Computed values

At the r2SCAN+rVV10 level, Ba8Bi4O3 (space group I4/mmm) shows a density of states at the Fermi energy including spin-orbit interaction of 0.69 per eV per atom.
According to r²SCAN, tetragonal Al2Pt9Rh (space group P4/mmm) has an average partial charge on rhodium by Bader partitioning of 0.31 e, an average partial charge on platinum by Bader partitioning of -0.52 e and an average partial charge on aluminum by Bader partitioning of 2.19 e.